Computed values

monoclinic LiSiF5 (C2/c) / r²SCAN / energy separation between the two highest valence bands 0.00 eV
Mg3CrH8 (P212121) / r²SCAN / energy separation between the two highest valence bands 0.00 eV
monoclinic C10H12BrNO2 (P21) / r2SCAN+rVV10 / energy separation between the two highest valence bands 0.00 eV
tetragonal SnTe2 (I-42d) / r2SCAN+rVV10 / energy separation between the two highest valence bands 0.07 eV
monoclinic C6H6NO6P (P21) / r2SCAN+rVV10 / energy separation between the two highest valence bands 0.02 eV
monoclinic Na3BO3 (P21/c) / r²SCAN / energy separation between the two highest valence bands 0.00 eV
monoclinic ordered Cd0.5Zn0.5Te (Cm) / r2SCAN+rVV10 / energy separation between the two highest valence bands 0.01 eV
monoclinic C6H4N2O6 (P21/c) / r2SCAN+rVV10 / energy separation between the two highest valence bands 0.00 eV